Computed values

gas-phase reaction SiH3(NiPr2) → SiH(NiPr2) + H2
functional: ωB97M-V//PBE0-D3(BJ)
reaction enthalpy at 298 K: 145.2 kJ/mol
Gibbs free energy change of the reaction at 298 K and 1 bar: 114 kJ/mol
Gibbs free energy change of the reaction at 500 K and 1 bar: 91 kJ/mol
Gibbs free energy change of the reaction at 700 K and 1 bar: 67 kJ/mol

the gas-phase dissociation BMe(NMe2) → B(NMe2) + CH3
functional: PBE0-D3(BJ)//ωB97X-D3(BJ)
remark: not checked against measurements
bond dissociation energy D_0: 3.15 eV

[In(H2O)6]³⁺(aq) + NO3⁻(aq) ⇌ [In(NO3)(H2O)5]²⁺(aq) + H2O, ligand, in any protonation state: nitrate
functional: ωB97M-V/SMD//B3LYP-D4 with no outer waters
remark: this method missed its lab check; the method's mean absolute error on like measurements is 8.1 log units
log10 of the complex formation constant at 25 °C: 2.9
Δ_rG⦵(25 °C): -16.3 kJ/mol

WC (space group P-6m2), suspended 1.19 nm diameter [10-10]-oriented nanowire, 54-atom W27C27 repeat unit, axial transport at 300 K
functional: DFT-r2SCAN
remark: not checked against measurements; magnetic here, unlike the bulk, perhaps spuriously; the k-mesh may miscount a channel
ballistic conductance for a Fermi level shift of -0.2 eV: 2.71 G₀
ballistic conductance for a Fermi level shift of -0.1 eV: 2.60 G₀
ballistic conductance for a Fermi level shift of +0.1 eV: 3.24 G₀
ballistic conductance for a Fermi level shift of +0.2 eV: 3.42 G₀

tetragonal (P4mm) KNbO3(001) sandwiched between short-circuited Ag(001) electrodes, 17 cation planes thick, ending in NbO2, fcc Ag strained to fit the film, abrupt single-domain model, polarity named as it started
functional: PBEsol with a finer k-mesh on r2SCAN+rVV10 geometries
remark: the same calculation in HSE06 missed its lab check; the film lost most of its polarization as it relaxed; sensitive to the k-mesh; carriers spilled into the film in r2SCAN+rVV10, so barriers and fields reflect a pinned band edge, not the interface; rough, as the potential in the film isn't linear
electron Schottky barrier height with polarization pointing away from the interface: -0.41 eV
n-type Schottky barrier with polarisation pointing towards the interface: -0.43 eV
Schottky barrier for holes Φ_Bp (P away from the contact): 1.93 eV
φ_Bp at the interface where P points from the film into the electrode: 1.94 eV

reaction Ru(Me-amd)(CO)* → Ru(Me-amd)* + CO* on Ru/Si-terminated CsCl-type RuSi(110), Me-amd: N,N'-dimethylacetamidinate
functional: RPBE//rev-vdW-DF2
remark: this method puts whole depositions too far uphill
reaction energy E_rxn, non-interacting separate adsorbates: 0.24 eV

layered hexagonal GaN alloyed with La (16.7% of the cation sublattice), flat layers imposed, film constrained in plane to the (0001) net of the wurtzite phase, equibiaxial strain -1%, alloy modeled by one Ga40La8N48 SQS
functional: HSE06 on r2SCAN+rVV10 geometries
remark: not checked against measurements
energy difference from the wurtzite film, E − E_film(wurtzite): 458.5 meV per formula unit

single gas-phase pair of neutral Ca and Y atoms, lowest state found, φ defined by V(r) = (Z_1Z_2e²/4πε_0r)φ(r)
functional: scalar-relativistic r2SCAN
remark: not checked against measurements
Coulomb screening factor for atoms 0.6 Å apart: 0.0434
Coulomb screening factor for atoms 0.7 Å apart: 0.0315
Coulomb screening factor for atoms 0.8 Å apart: 0.0230
Coulomb screening factor for atoms 0.9 Å apart: 0.0166
Coulomb screening factor for atoms 1 Å apart: 0.0121
Coulomb screening factor for atoms 1.1 Å apart: 0.00893

OH-terminated 4H-SiC(0001) (one OH per surface Si atom), band of the torsion of CH3 bonded to Si (2 modes per cell) at the reacting site after the step O-H* + SiMe3(NMe2) → O-SiMe3* + HNMe2, simulation cell of 1.0 nm²
functional: DFT-PBEsol
remark: not checked against measurements; an idealized termination; the product may have lower forms; less sure, as it couples to atoms that were held; rough, from few k-points
in-plane IR intensity per cell (x + y): 16 km/mol

baddeleyite-type HfO2, point defect S_O, O sublattice position coordinated by 3 Hf atoms, mean separation 2.08 Å, total spin magnetization 1 μB (charge state +1), 0 μB (charge state 0)
functional: DD-r2SCAN
remark: it has rearranged away from the named sites; one charge is never the lowest (negative U)
ΔQ in the one-dimensional configuration coordinate diagram (+1/0): 3.03 amu^½ Å
ΔR_max between charge states +1 and 0: 0.36 Å

second transition state in the aqueous oxidation of the Ge-Si bond of GeH-Si at a corner of a ten-atom cage cut from silicon and capped with H, as on a (111) face, with Si elsewhere (a cluster model of SiGe) by HO2⁻, 3 further explicit waters, etchant at 1 mol/L, multistep oxidation; at this point: Ge-O forms, Ge-Si breaks and O-O breaks
functional: B3LYP-D4/C-PCM
Ge–Si(leaving group) distance: 2.888 Å
imaginary frequency magnitude: 400 1/cm
forming Ge–O bond distance: 2.680 Å
angle between the incoming and leaving groups at the reaction center: 36 deg

Cu substituting for one Al atom at a depth of 2.4 Å in Al(111)
functional: rev-vdW-DF2
perpendicular height of copper measured from the outermost atoms of the clean surface: -2.41 Å
Cu displacement from the ideal lattice site: 0.02 Å
shortest Cu–Al distance: 2.78 Å
partial charge on Cu from Bader analysis: -0.72 e
largest shift in a host atom's position: 0.05 Å

InGaZnO4 (amorphous, quench rate = 3 K/ps), Zn atom (bonded to 4 O; 3.59 Å from the defect) at an O vacancy holding two H (charge +2; as one H on metal and a hydroxyl; the missing O was bonded to 3 Ga; nearest metals Ga at 1.6 Å, Ga at 2.1 Å, Ga at 2.7 Å, Ga at 2.9 Å and In at 3.4 Å)
functional: HSE06 on r2SCAN geometries
remark: such values missed their lab check; a learned potential made the glass; includes a lasting rearrangement of the glass
⁶⁷Zn quadrupole coupling constant (C_Q): 13.9 MHz

InGaZnO4:Y (R3m) at a doping concentration of 7.7×10²⁰ cm⁻³ (6.25% of Ga replaced), gallium and zinc occupying different crystal layers, neutral dopant superlattice, r2SCAN cell parameters of the undoped host, SOC excluded
functional: TASK on r2SCAN geometries
remark: not checked against measurements
impurity scattering potential for electrons (rms matrix element times cell volume) at q = 0.60 Å⁻¹ and 1.09 eV from the conduction band edge: 57 eV Å³

bilayer of MoSSe (S-Mo-Se from the bottom) on WSe2 with its upper layer shifted 5/12 of the cell's long diagonal from AbA AbA stacking, sites lettered from the bottom, anions in capitals, strained to a common lattice, AbA BcB is at 1/3
functional: r2SCAN+rVV10
remark: not checked against measurements
total energy relative to the AbA BcB configuration: 10.04 meV per unit cell
interlayer distance between facing atomic planes: 3.213 Å
electrostatic potential step Δφ across the slab (vacuum above minus below): 581.9 mV

loss of one Br atom from adsorbed Al(C2H5)2Br to the Al/Sc-terminated Al3Sc(111) surface, leaving Al(C2H5)2* and Br*
functional: rev-vdW-DF2
remark: this method missed its lab check; an earlier saddle may be higher; no saddle was found on the path; the top lies below the separated reactants or products
barrier along the proposed path, relative to the adsorbed reactant: -0.05 eV
highest energy on the proposed pathway, relative to the vapour-phase reactant: -1.78 eV

P21/c monoclinic phase of ZrO2 with Mn dopants at 6.25% of cation sites and charge-neutralizing O vacancies at 3.12% of sites, fully relaxed Zr30Mn2O62 supercell, one special quasi-random structure
functional: DFT-r2SCAN
remark: not checked against measurements
shortest axis of the pseudocubic unit cell: 5.161 Å
intermediate axis length of the pseudocubic unit cell: 5.217 Å
longest edge of the pseudocubic cell: 5.328 Å

a free-standing (0001) film of 6 cation layers cut from α (corundum, R-3c) Al2O3, indexed on a 4.8 × 4.8 × 13.0 Å cell, bare
functional: one-shot HSE06 on r2SCAN+rVV10 orbitals and geometries
remark: not checked against measurements
E_surf (mean of both faces): 1.75 J m-2
energy relative to the bulk α (corundum, R-3c) phase: 354.7 meV per cation

H dopant on the O site at the 180° (010) domain wall in orthorhombic Pca2_1 HfO2, 3-coordinate O site, defect at (0.25, 0.75, 0.25) of the nonpolar prototype cell, charge state +1, one per 53 Å² of a Pbca-type wall that reverses the tetragonal pattern, keeps polar-layer registry and moves with O crossing the cation plane
functional: HSE06 on r2SCAN+rVV10 geometries
remark: not checked against measurements
domain-wall motion barrier without the defect, for the same wall area: 0.930 eV

gaseous W(NtBu)(NMe2)⁻, triplet, anion of: (tert-butylimido)(dimethylamido)tungsten
functional: ωB97X-D3(BJ)
remark: a ground state's spin is unsure
zero-point vibrational energy: 5.630 eV

NiSi (space group Pnma), point defect Ga_Si
functional: RPBE
remark: not checked against measurements
relative formation energy of Ga (most stable site = 0) under extreme Ni-rich conditions, at which a native defect forms at no energy cost: 0.00 eV
relative formation energy of Ga (most stable site = 0) under extreme Si-rich conditions, at which a native defect forms at no energy cost: 0.27 eV
formation energy above that of the most favorable Ga site, for chemical potentials at the middle of their allowed range: 0.00 eV

diamond cubic Si, v_Si-F_i, charge -1, Cs symmetry, local vibrational mode: the only one, mainly a stretch of Si-F
functional: DFT-r2SCAN
remark: the ground state's spin is unsure
vibrational frequency in the harmonic approximation: 783 1/cm
ω_harm (64-site cell, 1 k-point): 782 1/cm
wavenumber ν̃ in the harmonic approximation (Si-30 replacing one Si-28 atom 1.62 Å away from the defect's F): 772 1/cm

CH2CH2OH adsorbed on Ir(111) precovered with 11.6 F per nm², 1.03 nm² cell
functional: rev-vdW-DF2
remark: this method missed its lab check on clean surfaces
formation energy (gas-phase references: CH4, H2O, H2): -0.15 eV
weakening of adsorption relative to the clean surface (positive if weaker): -1.30 eV

HfZrO4 (space group Pc), Mg on Hf's site next to interstitial H, an ordered alloy, in its lowest form at each charge
functional: DFT-HSE06
remark: the pair may not be bound; not checked against measurements
ε(-/3-) − E_v: 4.44 eV
shift per unit pressure of the (-1/-3) defect level measured from the valence band edge, E_T − E_V: 13 meV/GPa
linear pressure coefficient of E_CBM − ε(-1/-3): -2 meV/GPa

hexagonal Al0.67Sc0.33N (layered, basal planes fixed flat) with site occupancies of 2.08% Be (cation) and 2.08% O (anion), fully relaxed Al31Sc16BeN47O supercell, one special quasi-random structure
functional: r2SCAN+rVV10
volume per cation: 21.75 Å3
lattice parameter ratio c/a: 1.252

gaseous Ru(OAc), name: (acetato)ruthenium
functional: PBE0-D3(BJ)//ωB97X-D3(BJ)
remark: not checked against measurements; not a one-electron transition, so may not be a spectrum's first strong band
electron affinity at the fixed neutral geometry: 0.87 eV
vertical detachment energy of the anion: 1.27 eV

amorphous Si3N4 with 4.3 NH2 and 4.3 NH per nm², reaction N-H* + SiMe3(NMe2) → N-SiMe3* + HNMe2 (SiMe3(NMe2) = (dimethylamino)trimethylsilane), 1.16 nm² cell, gas at 10 Pa
functional: transition-state theory on ωB97M-V//r2SCAN+rVV10
remark: not checked against measurements; its edge-sharing tetrahedra may be unusually reactive; one patch of a glass that a learned potential made; the slab has a lower form
k_B T² d ln k_des/dT for the gaseous product at 250 °C: 0.44 eV
log10 of the desorption rate constant of the gaseous product in s⁻¹ at 250 °C: 11.7

Si-Si bond oxidation in an aqueous medium with HO2⁻ as the oxidant (silicon represented by a Si(SiH3)2(OH)-SiH3 cluster), stepwise oxidation, etchant concentration 1 mol/L, no extra explicit H2O
functional: r2SCAN-D4/SMD//B3LYP-D4
remark: this method missed its lab check; with so few waters the separated reactants lie too high, so the etchant seems too reactive
Gibbs energy of activation at 25 °C taken as the largest increase from the reactants or any preceding minimum: 46.4 kJ/mol
common logarithm of the transition-state theory (TST) rate per bond per second in 1 molar etchant at 25 °C: 4.7

wurtzite AlN with Ca on 25% of the cation sites and Hf on 25% of the cation sites, stress-free, one quasi-random Al24Ca12Hf12N48 cell, uniform polarization reversal through the layered hexagonal structure
functional: DFT-r2SCAN
remark: the same calculation in r2SCAN+rVV10 missed its lab check; real films switch at far lower fields
ideal coercive field from the steepest point of the switching energy profile, forward: 13.8 MV/cm
intrinsic coercive field from the maximum slope of the switching path, backward: 13.0 MV/cm

amorphous ternary oxide containing indium and zinc in a mole ratio of 1 to 1, O atom (bonded to 4 Zn; 2.98 Å from the defect) at an O vacancy (charge +2; the missing O was bonded to 2 In and 2 Zn; nearest metals Zn at 2.3 Å, In at 2.5 Å, In at 2.7 Å, Zn at 3.1 Å and Zn at 3.2 Å)
functional: DFT-r2SCAN
remark: not checked against measurements; a learned potential made the glass; without the cell's charged background, about 0.2 eV higher per unit of positive charge; with the core hole its sign may differ
initial-state oxygen 1s core-electron binding energy minus its mean value in the film without defects: 0.66 eV
initial-state O 1s core-level binding energy shift relative to the same atom in the defect-free structure: 0.27 eV

diamond-cubic Ge (space group Fd-3m), point defect Ti_Ge, total magnetic moment 1 μB for q = -1 and 2 μB for q = -2, metastable configuration at q = -1
functional: DFT-r2SCAN
remark: it has rearranged away from the named sites; a lower state was found; one charge would lose its carrier to a band; this level is far from its measurements; this method missed its lab check
ε(-/2-) − E_v: 0.67 eV
E_c − ε(-/2-): -0.23 eV
experimental value: Ge (Fd-3m): defect level below the conduction band 0.201 eV (for Ti, double acceptor, -/2-, substitutional, enthalpy corrected for capture barrier, DLTS)

formation of the Cl⁺ fragment ion from gaseous TiHCl⁺ by neutral loss of TiH
functional: ωB97M-V//ωB97X-D3(BJ)
remark: not checked against measurements
0 K dissociation energy: 10.08 eV